α-cristobalite SiO₂(101) slab bearing 4.9 single silanols (≡Si-OH) per square nanometer of surface, band of the symmetric Zr-C stretch of CH bonded to two C and Zr (mixed with the skeletal bend at Zr bonded to five C, two N and O; one mode per cell) at the reacting site after the step O-SiMe3* + ZrCp(NMe2)3 → O-Zr(C5H5)(NMe2)2* + SiMe3(NMe2) (earlier: SiMe3(NMe2) binds at O-H and loses NMe2 as HNMe2), lateral cell size 1.6 nm² | r²SCAN+rVV10 (remark: the product may have lower forms) | mean bond length ⟨r⟩ of the stretching bonds: 2.525 Å | longitudinal Cartesian force constant between the bonded atoms: 3.1 eV/Å²